bare (001) surface of monoclinic ZrO2, surface Zr atom (bonded to 6 O, and to O of the adsorbate; 1.1 Å below the adsorbate-free surface's top heavy atom) beside reacted MeOH (split into CH3O (on Zr) and H (on O)), adsorbate coverage of 0.93 per nm² | HSE06 ΔSCF on r²SCAN+rVV10 geometries (remark: its lab check passed, but had no case like this; the surface is metastable, as it has a lower form; its calibration, in a metal, may not carry over; other products may be lower; less sure for a transition metal in a compound) | BE(Zr 3d5/2) relative to E_vac of the surface prior to adsorption (single-line experimental calibration): 187.64 eV